DFT results

| Compound | Space group | Case | Functional | Result |
|---|---|---|---|---|
| rhombohedral barium bismuthate | - | substitutional Pd impurity at the Bi site (PdBi) (site 2 of 2), 1 out of 8 | DFT-r2SCAN | ΔE$_{sub}$ 1.68 eV |
| La2NBi | P4/nmm | (100) surface, 4.8 Å film | BLYP | E$_{vac}$ − E$_{CBM}$ 1.68 eV |
| Ta$_{5}$W$_{4}$Pt | P4/mmm, no. 123 | (1 1 0)-oriented surface, t$_{film}$ = 4.6 Å | DFT-r2SCAN | mean nearest-neighbour (NN) spacing 2.631 Å; separation of the film's two opposite outermost atomic planes 2.200 Å; minimum atomic pair distance r$_{min}$ 2.603 Å |
| YAg8 | I4/mmm | (100) surface, 8.8 Å film | PET-OMat-S (machine-learned potential) | γ$_{surf}$ 0.82 J/m2 |
| PdTe | R3m | neutral Pd interstitial, 30-atom cell, Te-rich | PET-OMAD-S (machine-learned potential) | formation energy 0.67 eV |
| germanium diiodide | P6$_{3}$mc, no. 186 | substitutional Au impurity at the Ge site (AuGe), 1 out of 8 | r²SCAN+rVV10 | ΔE$_{sub}$ 1.31 eV |
| zircon-type ytterbium orthovanadate | - | (1 0 0)-oriented surface, t$_{film}$ = 7.0 Å | DFT-PBEsol | γ$_{surf}$ 0.59 J/m2 |
| Cd4HgSeTe4 | Cm | (010) surface, 9.1 Å film | DFT (LDA) | E$_{vac}$ − E$_{CBM}$ 4.08 eV |